DFT results

transition-state theory on rev-vdW-DF2//r²SCAN+rVV10 (no better than guessing on published processes) predicts that the initial uptake of HfCl4 after the inhibitor 3-hexyne (100 Pa; a layer with a one-molecule gap in each cell wherever it stays) on adsorbate-free TiN(100) paired with non-crystalline SiO₂ bearing 4.1 OH per square nanometre (p_precursor = 10 Pa) (remark: this method missed its lab check on sticking probabilities; first steps on ideal surfaces, not a film's selectivity; one patch of a glass that a learned potential made; the slab has a lower form; this approach missed its lab check on selectivity; uptake on TiN(100) may be too high) has a decimal log of the ratio of uptake rates on TiN(100) and on SiO₂ at 150 °C of 0.1 and a decimal log of the ratio of uptake rates on TiN(100) and on SiO₂ at 250 °C of 0.4.